r2SCAN+rVV10//rev-vdW-DF2 gives the decomposition of surface-bound SiF(CH<sub>3</sub>)<sub>3</sub> to surface-bound Si(CH<sub>3</sub>)<sub>3</sub> and fluorine adatom on Ru(0001) (remark: the same calculation in rev-vdW-DF2 missed its lab check; a lower path, on which other bonds change too, may exist; only an estimate, as no saddle converged) an E<sub>a</sub> from the adsorbed reactant of 1.06 eV and a TS energy vs. gas-phase reactant of 0.40 eV.